DFT results

Within DFT (PBEsol), Cu diffusion along the Σ19 (331)[1-10] symmetric tilt grain boundary in fcc Al (remark: the same calculation in r2SCAN missed its lab check) is found to have a substitutional Cu energy relative to the most stable Cu site there of 0.14 eV, an excess energy of the Cu_Al–V_Al defect complex over the most favorable Cu state there of 0.46 eV and a Cu interstitial(cy) energy relative to the Cu ground-state configuration there of 0.00 eV.